tetragonal (P42/nmc) HfO2 with Al on 3.12% of the cation sites and P on 3.12% of the cation sites, stress-free, one quasi-random Hf30AlPO64 cell by GGA-PBEsol (remark: the same calculation in r2SCAN+rVV10 missed its lab check; the tetragonal cell is distorted, and is tetragonal only on average) → mean static dielectric constant at fixed strain 37.7, ε_min^S (static, smallest principal value) 22.0, intermediate principal static dielectric constant at constant strain 40.4, largest principal static dielectric constant at fixed strain 50.6
Mo (Im-3m, No. 229), periodically ordered alloy containing 1 Cd_Mo per 16 Mo lattice sites, neutral Mo15Cd supercell, space group Pm-3m, uniaxial tension along [100], transverse stresses relaxed by r²SCAN → length of the most stretched Mo–Mo bond at 0% tensile strain 3.232 angstrom, length of the most stretched Mo–Mo bond at 1% tensile strain 3.269 angstrom, length of the most stretched Mo–Mo bond at 2.5% tensile strain 3.325 angstrom, length of the most stretched Mo–Mo bond at 5% tensile strain 3.421 angstrom, length of the most stretched Mo–Mo bond at 7.5% tensile strain 3.516 angstrom, length of the most stretched Mo–Mo bond at 10% tensile strain 3.612 angstrom
a-In–Ga–Zn–O with cation ratio In:Ga:Zn = 1:4:1, O atom (bonded to 1 In, 2 Ga and 1 Zn; 2.57 Å from the defect) at an O vacancy holding one H (charge +1; as H on metal; the missing O was bonded to 1 In, 2 Ga and 1 Zn; nearest metals Ga at 1.8 Å, Zn at 2.1 Å, Ga at 2.3 Å, In at 2.4 Å and Ga at 3.5 Å) by r²SCAN (remark: such values missed their lab check; a learned potential made the glass) → ¹⁷O quadrupolar coupling constant C_Q 1.70 MHz, quadrupolar asymmetry parameter ηQ 0.88
a free-standing (101) film of 6 cation layers cut from anatase (I41/amd) TiO2, 2×1 cell, bare, doped with 1 La for Ti and 1 interstitial H per 39 Å² cell, dopants in the outermost cation layer by one-shot HSE06 on r²SCAN+rVV10 orbitals and geometries (remark: not checked against measurements; one-shot gaps come out too wide in this compound; the k-mesh can miss a band edge) → dopant-side electron affinity 1.97 eV, electron affinity (E_vac − EC), far face 4.26 eV, calculated VBM–CBM gap (counting any surface states) 4.1 eV